formula & space group & system & method & remark & result \\
\hline
TiCo$_2$Ga/ZnO(0001) Schottky junction & - & - & r²SCAN & - & specific interface energy γ$_i$ -1.77 J/m2 \\
VNi4Al3 & P4/mmm & - & r²SCAN+SOC & - & orbital magnetic moment of vanadium with spins along c 0.005 μB; orbital moment per V atom (M ∥ a) 0.004 μB \\
BaCaAgAu & Amm2 & Mössbauer hyperfine parameters of 197Au & r²SCAN & - & quadrupole splitting ΔE$_Q$ of Au -1.91 mm/s; main component V$_{zz}$ of the EFG tensor at Au -16.6 ×10²¹ V/m²; Au quadrupolar asymmetry parameter η$_Q$ 0.72 \\
Y$_7$Ir$_2$Te$_2$ & Imm2 & - & r²SCAN & - & main component V$_{zz}$ of the EFG tensor at Ir 27.6 ×10²¹ V/m²; Ir quadrupolar asymmetry parameter η$_Q$ 0.45; Ir quadrupolar coupling constant C$_Q$ (absolute value) 544 MHz; max. NQR freq. (Ir) 281 MHz \\
CsCu2ICl2 & P21/m & holes & HSE06+SOC & - & 600 K Seebeck coefficient when doped to 1e+18 carriers per cubic centimeter 694 uV/K; 600 K Seebeck coefficient when doped to 1e+19 carriers per cubic centimeter 495 uV/K; 600 K Seebeck coefficient when doped to 1e+20 carriers per cubic centimeter 298 uV/K; 600 K Seebeck coefficient when doped to 1e+21 carriers per cubic centimeter 107 uV/K \\
CsGdTe$_2$ & R$\bar{3}$m & - & r²SCAN+SOC & - & m$_{orb}$(Gd) for M ∥ [0.29 0.57 1] 0.022 μB \\
Re$_2$SbO$_6$ & C2/c & p-type transport & HSE06+SOC & - & 600 K Seebeck coefficient when doped to 1e+18 carriers per cubic centimeter -6 uV/K; 600 K Seebeck coefficient when doped to 1e+19 carriers per cubic centimeter -6 uV/K; 600 K Seebeck coefficient when doped to 1e+20 carriers per cubic centimeter -6 uV/K; 600 K Seebeck coefficient when doped to 1e+21 carriers per cubic centimeter -8 uV/K \\
vanadium dioxide fluoride (VO$_2$F) & Pnma & - & r²SCAN+rVV10 and r²SCAN & - & polaron effective mass m*$_p$ (electron) 16 mₑ; hole-polaron mass m$_{pol}$ 9.4 mₑ \\
V$_6$Mn$_5$Ir & Immm & Mössbauer hyperfine parameters of 193Ir & r²SCAN & - & quadrupole splitting ΔE$_Q$ of Ir -0.33 mm/s; main component V$_{zz}$ of the EFG tensor at Ir -1.87 ×10²¹ V/m²; Ir quadrupolar asymmetry parameter η$_Q$ 0.95 \\
Bi$_2$TeS$_2$ & R3m & interstitial sulfur (S$_\text{i}$) & HSE & further charges may be stable & (4+/2+) transition level above the valence band 0.54 eV; (4+/2+) transition level below the conduction band 0.62 eV; (2+/0) transition level above the valence band 0.56 eV; (2+/0) transition level below the conduction band 0.60 eV \\
α-iron tetraphosphide & P2$_1$/c & germanium replacing phosphorus (GeP), Wyckoff 4e, x = 0.07, y = 0.72, z = 0.86 & DD-RSH-CAM & - & acceptor ionization energy (0/-) 1.10 eV; (0/-) acceptor level below the conduction band 0.72 eV \\
LaIrSiH & P4/nmm & Mössbauer hyperfine parameters of 193Ir & r²SCAN & - & quadrupole splitting ΔE$_Q$ of Ir 0.35 mm/s; main component V$_{zz}$ of the EFG tensor at Ir 2.24 ×10²¹ V/m²; Ir quadrupolar asymmetry parameter η$_Q$ 0.00 \\